Simulation summary

compound  symmetry  system  theory  remark  ionization energy [eV]
Ba₂SnTe₃(112̄0) slab  P3̄m1  9.5-Å-thick slab  HISS+SOC  -  4.34
potassium manganese fluoride (KMnF₃)  P2₁/m  (001) face, 8.8-Å-thick slab  HSE  not the ground state  5.53
Ba2HgAsSb  P21/m  (010) surface, 14.1 Å film  HSE12s  -  4.04
In₄GaAs₄Sb(010) slab  Cm  4.3-Å-thick slab  HISS  -  5.65